Simulation summary

| formula | symmetry | functional | net magnetic moment μ [μB/atom] | measured |
|---|---|---|---|---|
| BaPt2O6 | P-31m | DFT (r2SCAN) | 0.00 | - |
| NiCoGaO4 | P4122 | r2SCAN+U | 0.00 | - |
| Zr6IrZn3 | P21/m | DFT (r2SCAN) | 0.00 | - |
| TaMn3 | P3m1 | DFT (r2SCAN) | 0.00 | - |
| Cs2NaUOF5 | I4mm | r2SCAN+U | 0.20 | - |
| lanthanum titanium trioxide | R-3c | r2SCAN+U | 0.00 | LaTiO3 (phase not stated): saturation moment per atom 0.0014 μB (polycrystal, 4.2 K, weak ferromagnet, approximate value) |
| Sc4Co2RhZn | R-3m | DFT (r2SCAN) | 0.00 | - |
| Na2AgSnCl8 | P-1 | r2SCAN+rVV10 | 0.00 | - |
| MnNbO4 | C2/m | r2SCAN+U | 0.00 | - |
| In4CrCl7 | C2/m | r2SCAN+U+rVV10 | 0.28 | - |
| Sc8PtSn2 | C2/m | DFT (r2SCAN) | 0.00 | - |
| Ba5Cu2Ga | I4/mcm | DFT (r2SCAN) | 0.01 | - |
| Sr8AuZn2 | P-1 | DFT (r2SCAN) | 0.00 | - |
| Cs3NaHg2F9 | P-3m1 | DFT (r2SCAN) | 0.07 | - |
| La7GdO12 | I212121 | DFT (r2SCAN) | 0.35 | - |
| Li2ScNpTe4 | P2/m | r2SCAN+rVV10 | 0.50 | - |
| Zr2Fe | C2/m | DFT (r2SCAN) | 0.00 | - |
| CsK2OsO4 | I-4m2 | DFT (r2SCAN) | 0.00 | - |
| BaLaMgRuO6 | I-4 | DFT (r2SCAN) | 0.00 | - |
| SrCoZn3 | Pm-3m | DFT (r2SCAN) | 0.00 | - |
| Ba4Re2O9(BO3) | Cm | DFT (r2SCAN) | 0.00 | - |
| ScZr2Ti | Pmmn | DFT (r2SCAN) | 0.00 | - |
| Sc2Co3Ir | R-3m | DFT (r2SCAN) | 0.67 | - |
| Li4Pu3HfS8 | R-3m | DFT (r2SCAN) | 1.00 | - |
| KUPuCl6 | P-31c | r2SCAN+U | 1.00 | - |
| Eu2Ru2O7 | Fd-3m | DFT (r2SCAN) | 1.11 | - |
| AcHgH2F8 | P-1 | DFT (r2SCAN) | 0.00 | - |
| MnCo5Ga4 | P4/mmm | DFT (r2SCAN) | 0.48 | - |
| VSn2 | P6222 | DFT (r2SCAN) | 0.00 | - |
| Li4PbCu3F12 | Im-3 | DFT (r2SCAN) | 0.15 | - |
| CsTc(SO4)2 | P-3 | DFT (r2SCAN) | 0.17 | - |
| KCuAm2Se4 | Cmcm | r2SCAN+rVV10 | 1.50 | - |